With r2SCAN, we obtain for Ga2InP3 in I-4m2 a lowest optical phonon at the zone centre (negative if imaginary) of 77.34 cm⁻¹, a mean electronic relative permittivity of 9.560 and a long-wavelength refractive index (mean over directions) of 3.092.